alpha-Fe2O3 (space group R-3c), (0001) surface, on: anion; r²SCAN+U; adsorption energy of atomic hydrogen on a surface anion: -0.86 eV
MnFeGa2 (space group P4/mmm), (221) surface; r²SCAN; work function φ: 4.32 eV
BaZr(AsO4)2 (space group C2/m); r²SCAN+rVV10; density: 4.49 g/cm³; decomposition energy ΔE_d (compound minus competing phases): 4 meV/atom; cohesive energy per atom: 5.52 eV atom⁻¹
CuNiUSi₂ (space group #119); r²SCAN; E_form: -0.55 eV atom⁻¹